Simulation summary

When the complex formed by substitutional nitrogen and substitutional boron in Ge (at the measured lattice, charge 0, C3v symmetry, local vibrational mode: the highest of 3, 2-fold degenerate) is calculated with r2SCAN, the isotope shift of the harmonic wavenumber (¹⁰B in place of ¹¹B at the defect's B) is 27.7 cm-1.
When the complex formed by tungsten on the hafnium site and silicon on the hafnium site in monoclinic HfO₂ (P2₁/c, No. 14) (charge 0, C1 symmetry, local vibrational mode: the highest of 2, mainly a stretch of O-Si) is calculated with r2SCAN (remark: its lab check passed, but had no case like this), the isotope shift of the harmonic wavenumber (³⁰Si in place of ²⁸Si at the defect's Si) is -5.1 cm-1 and the isotope shift of the harmonic wavenumber (¹⁸O in place of ¹⁶O at an O 1.65 Å from the defect's Si) is -38.6 cm-1.
When the complex formed by tin on the gallium site and carbon on the arsenic site in GaAs (charge 0, C3v symmetry, local vibrational mode: the highest of 2, 2-fold degenerate) is calculated with r2SCAN, the isotope shift of the harmonic wavenumber (¹³C in place of ¹²C at the defect's C) is -20.5 cm-1.
When Si on C's site next to interstitial N in 4H-SiC (P63mc) (4H polytype, charge +1, C1 symmetry, local vibrational mode: the highest of 5) is calculated with r2SCAN, the isotope shift of the harmonic wavenumber (¹⁵N in place of ¹⁴N at the defect's N) is -29.8 cm-1 and the isotope shift of the harmonic wavenumber (³⁰Si in place of ²⁸Si at the defect's Si) is -2.0 cm-1.